We ran GGA-PBEsol on MgZnO2 [Pmm2] (Pmm2 order) and found that its energy relative to the Pm order is 4.451 meV/atom.
We ran GGA-PBEsol on AlInGa2P3As [Ima2] and found that its energy relative to the Pm order is -5.722 meV/atom.